First-principles data

Formula & System & Method & Remark & Forward activation barrier from the adsorbed reactant [eV] & TS energy vs. gas-phase reactant [eV] \\
\hline
reaction Ru(EtCp)(dmpd)* → Ru(CH3C(CH2)CHC(CH2)CH2)(EtCp)* + H* on Ru(10-15) & dmpd: 2,4-dimethylpentadienyl & rev-vdW-DF2 & this method missed its lab check; the barrier may be far too high, as the path may not begin at the reactant's lowest pose & 1.04 & -3.09 \\